Calculated properties

Q: What does PBEsol give for Cu5 Pt1 [C2/m, #12]?
A: The volume per atom is 12.1 Å³ per atom.

Q: What does rVV10 give for BiCu [P63/mmc]?
A: The volume per atom is 22.5 Å³ per atom.

Task: estimate the PBEsol result for Nb2 O6 Pb1 Sr1 [P4/mmm, #123].
Answer: volume per atom 13.1 Å³ per atom

Task: estimate the PET-OMAD-S (machine-learned potential) result for Ta1 W1 [Cmmm, #65] (uniaxially strained by -3% along [100]).
Answer: volume per atom 16.4 Å³ per atom